First-principles data

Calculations on the gas-phase dissociative ionization e⁻ + SiH3(NsBu2) → SiH2(NsBu2)⁺ + H + 2 e⁻ with PBE0-D3(BJ)//ωB97X-D3(BJ) (remark: not checked against measurements) yield a thermochemical threshold energy at 0 K of 9.55 eV.
Calculations on the reaction of HF with Ga(OH)<sub>2</sub>(H<sub>2</sub>O)–NHGa(OH)<sub>2</sub>(H<sub>2</sub>O) (model compound for GaN) that cleaves the Ga–N linkage in aqueous solution (3 additional explicit waters, etchant concentration 1 mol/L, via initial coordination of the entering group to the metal) with ωB97M-V/SMD//B3LYP-D4 (remark: this method missed its lab check; the metal has fewer neighbors than in many solids, so may react far more easily than its film; the metal may hold too few waters; ωB97M-V's barriers on metals are below measured ones; forms with a further bridge, which can be much lower, were left out) yield a Gibbs energy barrier at 25 °C (largest rise from the reactants or any minimum reached first) of 53.2 kJ/mol and a log10 of the Eyring rate per bond in s⁻¹ (25 °C, 1 mol/L of etchant) of 3.5.
Calculations on the etch step (*O)2Si(OH)2 + H2O(g) + H2O(g) → (*O)Si(OH)3 + *OH + H2O(g) (H2O breaking the Si-O back bond, with a second H2O as the proton's relay) on a-SiO<sub>2</sub>, surface OH number density = 4.1 per nm² (initial Si site coordination: 4 O at 1.60/1.63/1.64/1.64 Å, A<sub>cell</sub> = 1.45 nm²) with HSE06-D3(BJ)//r2SCAN+rVV10 (remark: not checked against measurements; one patch of a glass that a learned potential made; one site of one small amorphous model; the surface is metastable, as it has a lower form) yield a co-adsorption energy of both molecules before reaction (negative if bound) of -1.28 eV.
Calculations on Ta vacancy hopping in ditantalum nitride in P-31m (self-diffusion, X-rich limits taken at the pure elements or where vacancies form spontaneously, without other compounds of the system) with RPBE on r2SCAN geometries (remark: the same calculation in r2SCAN missed its lab check; diffusion in real samples may be far faster) yield an activation energy of diffusion with equilibrium vacancies (Ta-rich) of 5.72 eV and an activation energy of diffusion with equilibrium vacancies (N-rich) of 4.54 eV.